| Compound | Symmetry | System | Theory | Remark | Defect formation enthalpy ΔHf [eV] |
|---|---|---|---|---|---|
| intermetallic Mg6Y2Zr | P6/mmm | neutral vacancy on the Mg sublattice (VMg), 27-atom host supercell, chemical potentials taken from the elemental phases | HSE06 | doubtful: it includes the strain energy of another functional's geometry | 1.45 |
| CrTiTaC3 (chromium titanium tantalum carbide) | Cm | neutral vacancy on the Ta sublattice (VTa) (site 1 of 2), 24-atom host supercell, chemical potentials taken from the elemental phases | MACE-MPA-0 (machine-learned potential) | doubtful | 5.17 |
| Mo4AlGeC2 | P-6m2 | neutral Mo vacancy (site 1 of 2), 32-atom cell, from the pure elements | PET-OMAD-S (machine-learned potential) | - | 0.96 |
| MgLa2YO (magnesium lanthanum yttrium oxide) | P4/mmm | neutral La antisite on the Mg site (LaMg), 40-atom host supercell, chemical potentials taken from the elemental phases | r2SCAN | - | 0.82 |
| intermetallic LaRh2NiGa4 | R-3m | neutral vacancy on the La sublattice (VLa), 32-atom host supercell, chemical potentials taken from the elemental phases | PBEsol | doubtful | 3.56 |
| B2 CoFe | Pm-3m | neutral Fe-on-Co antisite, 32-atom cell, Fe-rich | PET-OMat-S (machine-learned potential) | - | -0.13 |
| intermetallic ZrCoZn4 | Pmma | neutral Zn antisite on the Co site (ZnCo), 24-atom host supercell, chemical potentials taken from the elemental phases | PBEsol | - | 0.44 |
| Cd1 Pb2 Se2 Te1 | P-3m1 | neutral vacancy on the Cd sublattice (VCd), 24-atom host supercell, chemical potentials taken from the elemental phases | HSE06 | doubtful: it includes the strain energy of another functional's geometry | 2.29 |
| ordered Ge0.9375Si0.0625 | P1 | neutral vacancy on the Ge sublattice (VGe) (site 8 of 15), 32-atom simulation cell, Ge-rich chemical potentials | PET-MAD-S 1.6 (machine-learned potential) | - | 2.49 |
| intermetallic Sc4AgCu2Zn | R-3m | neutral vacancy on the Ag sublattice (VAg), 32-atom host supercell, chemical potentials taken from the elemental phases | MACE-MPA-0 (machine-learned potential) | - | 1.20 |
| intermetallic MgPt2 | I4_1/amd | neutral Pt antisite on the Mg site (PtMg), 24-atom simulation cell, Mg-rich chemical potentials | r²SCAN+SOC | doubtful: it includes the strain energy of another functional's geometry | 2.59 |
| Pd5CdP (palladium cadmium phosphide) | P4/mmm | neutral interstitial N atom (N_i), 28-atom host supercell, chemical potentials taken from the elemental phases | SevenNet-0 (machine-learned potential) | - | 1.96 |
| K2CuIrH6 (potassium copper iridium hydride) | P-3m1 | neutral vacancy on the Ir sublattice (VIr), 60-atom host supercell, chemical potentials taken from the elemental phases | LDA | doubtful: it includes the strain energy of another functional's geometry | 5.01 |
| Cr2ZnC | P63/mmc | neutral Zn vacancy, 32-atom cell, from the pure elements | r2SCAN | doubtful | 1.98 |
| Ca2HfTaN4 | P2/m | neutral N interstitial, 32-atom cell, from the pure elements | r²SCAN+D3(BJ) | - | 2.67 |
| MgHf4S8 (magnesium hafnium sulfide) | C2/m | neutral Mg antisite on the Hf site (MgHf) (site 1 of 2), 26-atom host supercell, chemical potentials taken from the elemental phases | r²SCAN+SOC | doubtful: it includes the strain energy of another functional's geometry | 0.57 |
| Pt4Si | P4/nmm | neutral H interstitial, 40-atom cell, Si-rich | optB88-vdW | doubtful: it includes the strain energy of another functional's geometry | 0.57 |
| HfCoSi (hafnium cobalt silicide) | Pnma | neutral Co antisite on the Si site (CoSi), 24-atom host supercell, chemical potentials taken from the elemental phases | SevenNet-l3i5 (machine-learned potential) | - | 1.91 |
| In2Al3Sb5 | I-4m2 | neutral Al-on-Sb antisite (site 1 of 3), 30-atom cell, from the pure elements | MACE-MPA-0 (machine-learned potential) | - | 1.68 |
| Al3 As4 In3 P2 | C222 | neutral As antisite on the Al site (AsAl) (next to 4 As), 24-atom host supercell, chemical potentials taken from the elemental phases | HSE06 | doubtful: it includes the strain energy of another functional's geometry | 2.87 |
| SrMg4La5 | P4/mmm | neutral Mg-on-La antisite (13-fold site), 40-atom cell, from the pure elements | OFR2 | doubtful: it includes the strain energy of another functional's geometry | 0.21 |
| intermetallic Mg3Y3Au2Ga | P-62m | neutral Au antisite on the Y site (AuY), 27-atom host supercell, chemical potentials taken from the elemental phases | rev-vdW-DF2 | doubtful: it includes the strain energy of another functional's geometry | 1.26 |
| SrNiSn2Ge | I4mm | neutral Sr vacancy, 25-atom cell, from the pure elements | r²SCAN+rVV10 | doubtful: it includes the strain energy of another functional's geometry | 3.28 |
| CrMnRuSb | F-43m | neutral Mn vacancy, 32-atom cell, from the pure elements | MACE-MPA-0 (machine-learned potential) | - | 1.25 |